Computed values

Calculations on Sr2Pd2GeP (P-6m2, hexagonal) with PBEsol yield a total magnetic moment per atom of 0.00 μ_B/atom. Calculations on HgF2 (P-421m) with r²SCAN+D4 yield a total magnetic moment per atom of 0.00 μ_B/atom.